DFT results

AgCrY2C (space group P4/mmm), V_Ag^{×}, 30-atom cell, μ_i = μ_i(pure element); PBEsol; formation energy E_f 1.63 eV
ordered CoSn0.5Ge0.5 (space group P21/c), (001) surface plane, slab thickness = 5.4 Å; HISS; computed band gap E_g 0.00 eV